With r2SCAN meta-GGA, we obtain for NbV2C (Cmcm) a crystal density of 7.23 g/cc, a decomposition energy ΔEd (compound minus competing phases) of 26 meV/atom and a D(EF) of 0.43 per eV per atom.
With HSE06 hybrid DFT, we obtain for Mn2Ti3O8 (C2/m) a formation energy from the elements of -2.83 eV per atom.
With r2SCAN meta-GGA, we obtain for Nb2Fe3Ga (P63/mmc) a maximum local magnetic moment of 2.41 μB, a magnetization of 0.00 T, a magnitude of the spin polarization at the Fermi level of 0.00 % and an energy of the lowest non-ferromagnetic order relative to the ferromagnetic state of -34 meV per magnetic atom.
Calculations on Y2ZnSi3 (Imm2) with r2SCAN meta-GGA yield a shear modulus of 65.3 GPa and a Young's modulus of 159 GPa.
Calculations on monoclinic Sr2SiO4 with r2SCAN meta-GGA yield a bulk modulus K of 92 GPa.
With r2SCAN meta-GGA, we obtain for RbInTe (Pnma) a formation energy from the elements of -0.76 eV per atom.
With r2SCAN meta-GGA, we obtain for HfTa3C2 (P-3m1) a crystal density of 14.36 g/cc, a decomposition energy ΔEd (compound minus competing phases) of 35 meV/atom, a cohesive energy Ec of 8.27 eV per atom and a D(EF) of 0.38 per eV per atom.
With the RPA on the volume (on r²SCAN's orbitals), we obtain for Th2Ni2Pd (P4/mbm) a RPA atomic volume of 20.00 Å³/atom.
Calculations on Cs2CoF5 (P4/mmm) with HSE06 hybrid DFT yield a cell volume per atom of 22.1 Å³/atom.
Calculations on SrGa3Cr9O19 (P63/mmc) with r²SCAN+U yield a crystal density of 5.37 g/cc and a decomposition energy ΔEd (compound minus competing phases) of -16 meV/atom.
Calculations on BaCoF6 (R-3m) with the RPA on formation and cohesion (on r²SCAN's orbitals) yield an E_coh (RPA) of 3.96 eV per atom.
With r2SCAN meta-GGA, we obtain for BaCuScS3 (Cmcm) a formation energy from the elements of -1.89 eV per atom.
With scattering in proportion to the density of states in r²SCAN with spin-orbit coupling, we obtain for LaCoAl4 (Pmma) (temperature: 300) a S (undoped, T = 300 K, τ⁻¹ ∝ DOS) of 31 μV K⁻¹.
Calculations on H3PO4 (R3) with r²SCAN+rVV10 yield a shear modulus of 9 GPa and a Young's modulus of 24 GPa.
Calculations on the (031) facet of cementite-type Co3C with r2SCAN meta-GGA yield a γ_surf of 1.98 J/m2.
Calculations on the (001) facet of Mg30NbVO32 (P4/mmm) with r²SCAN+U (remark: may be polar) yield a γ_surf of 1.04 J/m2.